Simulation summary

Compound; Space group; Method; ρλ product along the least favorable axis [×10⁻¹⁶ Ω m²]
V3CP; Cmcm; r2SCAN meta-GGA; 20.7